DFT results

Ba2Bi [I4/mmm]
functional: r²SCAN+rVV10
energy width of the hyperbolic regime: 0.22 eV
C*_ab: 3
color coordinate L*: 69
a* (CIE 1976 L*a*b*): -2
b* (yellowness/blueness): 1
minimum plasma energy over polarizations: 0.53 eV

tetragonal RbNaO (rubidium sodium oxide) [P4/nmm, #129]
functional: r²SCAN+rVV10 with independent particles and HSE06's gap, where absorption reaches 1 per μm
remark: by direct transitions alone, 0.14 eV above the indirect gap
photon energy at α = 1 × 10⁴ cm⁻¹: 3.96 eV

Al3AsSe3 [Cm]
functional: r²SCAN+rVV10 with independent particles and HSE06's gap
electronic contribution to the relative permittivity at the independent-particle level: 6.14
spread in the absorption edge across light polarizations: 0.70 eV
theoretical maximum solar cell efficiency for a film 500 nm thick: 5.2 %
α at λ = 589 nm: 0.02 per μm

tetragonal Y2RhH2 (yttrium rhodium hydride) [I4/mmm, #139]
functional: PBEsol
electron-phonon resistivity at 300 K: 11 micro-ohm cm

NaNbO2 [P63/mmc]
functional: r²SCAN
computed Kane energy E_P of the lowest direct interband transition: 2.77 eV

tetragonal LiScSiAs [P4/nmm, #129]
functional: PBEsol
magnetic moment per atom: 0.0 Bohr magnetons per atom

BiNbO4 [Pnna]
functional: HSE06
clamped-ion dielectric permittivity ε(∞): 5.07
lowest optical phonon frequency at Γ: 32 1/cm
top of the phonon spectrum at Γ with the LO–TO correction applied: 907 1/cm

orthorhombic Li2ZnGeO4 [Pmn21, #31]
functional: r²SCAN
volume: 11 Å³ per atom